Calculated properties

[DD-PBE0 on HSE06 geometries] InGaZnO4 in P2/m, #10, S_O, Ga and Zn ordered in rows, charge +1, spin 1/2, on the O site with 2 Ga and 2 Zn at a mean 2.03 Å, about Cs symmetry, nucleus: In with 6 O at 2.12 to 2.26 Å, 3.38 Å from the atom with the most spin (remark: this charge is never the stable one): quadrupolar coupling constant C_Q of ¹¹⁵In = 168 MHz, net unpaired spin inside the atomic Voronoi polyhedron = -0.002 electrons
[DFT-HSE06] bixbyite In2O3 in Ia-3, #206, Vac_O, charge +1, spin 1/2, about C1 symmetry, nucleus: In with 6 O at 2.12 to 2.23 Å, 6.75 Å from the atom with the most spin (remark: probably depends on the cell's size): quadrupolar coupling constant C_Q of ¹¹⁵In = -110 MHz, η_Q = 0.51, net unpaired spin inside the atomic Voronoi polyhedron = 0.007 electrons, local s-channel spin population (PAW-sphere projection) = 0.006 electrons, p-orbital spin population in the atom's PAW sphere = 0.001 electrons